First-principles data

Task: estimate the DFT-r2SCAN result for Li$_{4}$TeO$_{5}$ (space group P$\bar{1}$).
Answer: elastic constant (C24) -25.8 GPa, elastic constant (C25) 16.5 GPa, elastic constant (C26) 13.1 GPa, elastic constant (C34) 12.5 GPa, elastic constant (C35) -16.6 GPa and elastic constant (C36) 15.7 GPa

Task: estimate the DFT-r2SCAN result for Ag$_{5}$ScLa$_{4}$ (space group P4/mmm).
Answer: plasma frequency 4.34 eV, rms Fermi velocity 4.74 ×10⁵ m/s, resistivity times mean free path 13.2 ×10⁻¹⁶ Ω m², lowest plasma frequency 3.28 eV, highest plasma frequency 4.78 eV and resistivity times mean free path along best axis 11.2 ×10⁻¹⁶ Ω m²